First-principles data

## (2×1)-O phase on Mo(110), with half a monolayer of O in threefold hollow sites, recoil ejection of Mo from the surface, single MD trajectory, 11.75 eV outward normal recoil of Mo (10 Mo-Mo, 2 Mo-O surface bonds, depth 1.12 Å below the top atom), cell area 1.12 nm², 0 K
r2SCAN molecular dynamics results
upward displacement of the Mo atom at 10.6 fs: 0.50 Å
upward displacement of the Mo atom at 23.12 fs: 1.04 Å
upward displacement of the Mo atom at 36.78 fs: 1.57 Å
upward displacement of the Mo atom at 49.12 fs: 2.01 Å
upward displacement of the Mo atom at 65.78 fs: 2.54 Å
upward displacement of the Mo atom at 83.78 fs: 3.03 Å